First-principles data

[PET-MAD-S 1.6+D3(BJ) (machine-learned potential)] Sn3SiSe8 (space group P-3m1), -2.25% biaxial strain in the (0001) plane: cell volume per atom = 24.3 Å^3/atom
[GLLB-SC] MgCd4ZnS6 (space group P3m1, trigonal): conduction-band effective mass = 0.21 m_0